Simulation summary

HSE06 run on FeNi2 in P-62m, (10-10) surface, 5.9 Å film (remark: doubtful: the cells may be in different spin or electronic states, so their differences needn't come from the stated change) finished: net magnetic moment = 1.57 μB per atom
PBEsol+DMFT run on Fe₃LiO₁₂Sr₄ in Im3̄m, neutral vacant O site (Va_O) (next to 1 Fe), 40-atom cell finished: largest lasting moment of a d shell in the paramagnet = 3.328 μB, largest instantaneous moment of a d shell = 3.537 μB
r2SCAN run on Co₃PtSc₂ in R3̄m, neutral interstitial O atom (Oᵢ), 24-atom cell, from the pure elements (remark: doubtful) finished: formation energy = -2.38 eV
PBEsol run on TiIrO4 in I41md, (110) surface, 4.6 Å film finished: work function = 6.28 eV
r2SCAN run on KRb3Li4Te4 in I4mm finished: formation energy = -1.26 eV per atom
PET-OMat-S (machine-learned potential) run on Ta4TiRu7 in P3m1 finished: elastic Debye temperature = 264.5 K
HSE06 run on C₃NSc₈ in R3̄m, neutral vacant Sc site (Va_Sc) (next to 2 C and 1 N), 24-atom cell, from the pure elements (remark: doubtful: it includes the strain energy of another functional's geometry) finished: formation energy = 4.11 eV
PET-OMat-S (machine-learned potential) run on Al₂CY₆ in Fm3̄m finished: shear modulus (Hill average) = 42.70 GPa, Young's modulus (Hill average) = 102.5 GPa, elastic constant C11 = 106.3 GPa, elastic constant C12 = 32.09 GPa, elastic constant C44 = 46.90 GPa, Poisson's ratio (Hill average) = 0.200
optPBE-vdW run on CdSnWO6 in P42nm, neutral O vacancy (3-fold site), 36-atom cell, from the pure elements finished: formation energy = 3.16 eV
LDA run on AuCa₄Pt in P4/mmm (remark: doubtful: it includes the strain energy of another functional's geometry) finished: formation energy = -0.65 eV per atom
HSE06 run on LaZrPd2Sb2 in P-3m1 finished: calculated band gap = 0.00 eV
r2SCAN run on Ni₅Pt₂ in C2/m, (100) surface plane, 11.9 Å film finished: surface energy = 2.43 J/m²
HSE06 run on alpha-lead dioxide in Pbcn, Sc substitutional on Pb (Sc_Pb), 1 in 8 finished: calculated widest gap near the Fermi level = 1.004 eV, calculated gap between filled and empty levels = 1.004 eV, net spin moment of the cell = 1 μB, largest spin moment on one atom = 0.446 μB [experiment: undoped PbO2 (β, P42/mnm): optical gap = 1.7 eV]
PBEsol+SOC run on CaF₆Mn in P312 finished: largest spin moment on one atom = 2.683 μB, largest orbital moment on one atom, in size = 0.024 μB
HSE06 run on Hf₂InNTi in P4/mmm finished: calculated gap between filled and empty levels = 0.000 eV
r2SCAN run on HfN₄Nb₂Zr in P1̄, S substitutional on N (S_N) (next to 1 Hf, 3 Nb and 2 Zr), 1 in 16 (remark: doubtful: the cells may differ in a second way, such as a distortion that only some of them made, so their differences needn't come from the stated change) finished: mean distance from the doped site to its 6 nearest neighbours = 2.493 Å
PBEsol run on Sr3NiAg in C2/m finished: density of states within about 0.2 eV of the Fermi level = 0.855 states/eV per atom, shear modulus (Hill average) = 10.59 GPa, Young's modulus (Hill average) = 26.16 GPa, Poisson's ratio (Hill average) = 0.236, longitudinal speed of sound in a polycrystal = 2.673 km/s, transverse speed of sound in a polycrystal = 1.572 km/s
vdW-DF2 run on AlMg₃Sc₄ in P4/mmm, neutral vacant Mg site (Va_Mg) (14-fold site), 32-atom cell, from the pure elements finished: formation energy = 1.54 eV
PBEsol run on Al5As3Se3 in Pmm2 finished: volume = 23.9 Å³ per atom
r2SCAN run on Au₂Se₄SnSr in I222 finished: hole mass (harmonic mean over directions) = 0.701 m_e
r2SCAN run on In2Al2AsSb3 in P3m1, (11-20) surface, 4.4 Å film finished: surface energy = 0.43 J/m²
r2SCAN+D3(BJ) run on As₂BiSbSe₂Te₄ in Pm finished: mean electron effective mass = 0.34 electron masses
AM05 run on CuRhSe₄ in P2/m, Zn substitutional on Cu (Zn_Cu), 1 in 4 (remark: doubtful: it includes the strain energy of another functional's geometry) finished: substitution energy = -0.18 eV
HSE06 run on Mo₂ReTi₅ in Pmm2 finished: density of states within about 0.4 eV of the Fermi level = 0.903 states/eV per atom, energy of mixing from Ti5Mo3 and Ti5Re3 in the Pmm2 structure = 2.017 meV/atom
r2SCAN+SOC run on As₂Cu₂LaSr in P3̄m1, (112̄0) surface plane, 4.2 Å film finished: calculated band gap = 0.00 eV
SevenNet-l3i5 (machine-learned potential) run on Ga₂MgPt₂Zn₂ in R3̄m, Al substitutional on Pt (Al_Pt), 1 in 8 finished: substitution energy = 1.74 eV
r2SCAN+D3(BJ)-ATM run on Ga₅In₃S₃Se₅ in P3m1, P substitutional on Se (P_Se) (site 5 of 5), 1 in 15 finished: substitution energy = 2.14 eV
HSE06 run on AlGeP in P3m1, (112̄0) surface plane, 3.9 Å film finished: calculated smallest direct gap = 1.686 eV
r2SCAN+rVV10 run on Co₃FeGe in Cmcm finished: net magnetic moment = 1.52 μB per atom
PBEsol run on AgF2 in I4/mcm, (101) surface, 11.1 Å film (remark: doubtful: the cells may differ in a second way, such as a distortion that only some of them made, so their differences needn't come from the stated change) finished: work function = 6.49 eV
LDA run on Fe2Co3Pt4 in C2/m, (001) surface, 7.5 Å film (remark: doubtful: it includes the strain energy of another functional's geometry) finished: surface energy = 3.23 J/m²
MACE-MPA-0 (machine-learned potential) run on Co₂Fe₆Mn₆Ni in Cm finished: formation energy = 0.07 eV per atom